| Formula | System | Theory | Remark | Diffusion barrier with +2% equibiaxial strain applied in the (001) plane (most favourable orientation) [eV] |
|---|---|---|---|---|
| ZB InP | In-vacancy-assisted migration of In-site Sn, path: the lowest for long-range travel, charge -2 | r²SCAN | it may have changed its form; this method missed its lab check | 1.806 |